Within r²SCAN, Ti on Hf's site in a stack of monoclinic HfO2(010) between TiN(001) electrodes (3.3 Å from the electrode's outer plane at interface 1, in the monoclinic HfO2, at a site bonded to 7 O, 9.4×10¹³ per cm²) (remark: one site in one model; includes another atom's leaving its site) is found to have a number of Bader electrons that the electrode gains from the defect of -0.14, a length of the Ti atom's shortest bond, to O of 1.79 Å and a Bader charge of the Ti atom of 2.26 e.
F substituting for O in a stack of orthorhombic Hf0.5Zr0.5O2 sandwiched between TiN(111) electrodes (1.1 Å from the outermost atomic plane of the electrode at interface 1, coordinated by 3 Ti and 1 Zr, 6.3×10¹³ cm⁻²) was studied in LAK (remark: one site in one model; includes another atom's leaving its site), where its number of Bader electrons that the electrode gains from the defect equals 1.17 and its Bader charge of the F atom equals -0.85 e.
Cl substituting for O in a stack of amorphous HfO2 sandwiched between TaN(001) electrodes (2.0 Å from the outermost atomic plane of the electrode at interface 1, coordinated by 3 Hf and 1 Ta, 8.0×10¹³ cm⁻²) was studied in LAK (remark: one site in one model), where its number of Bader electrons that the electrode gains from the defect equals 0.35 and its Bader charge of the Cl atom equals -0.75 e.